{"formula": "hydroxyl-covered monoclinic HfO2(-111) with OH densities of 2.3 nm⁻² (terminal) and 2.3 nm⁻² (bridging)", "case": "Cl atom (in Cl5W; bonded to W; Cl-W 2.28 Å; one of 2 alike) of reacted WCl6 (split into Cl5W (on Hf and O) and Cl (on Hf)), adsorbed at a surface density of 0.76 × 10¹⁴ per cm²", "xc": "r²SCAN ΔSCF on r²SCAN+rVV10 geometries", "remark": "not checked against measurements; other products may be lower; less sure, as electrons probably drifted into a level that the hole pulls down", "Cl 2p3/2 core-level shift (CLS) from the line of Cl bound to W in gas-phase WCl6 [eV]": -1.31, "core-hole screening part of the Cl 2p3/2 CLS relative to Cl bonded to W in an isolated WCl6 molecule [eV]": -0.95}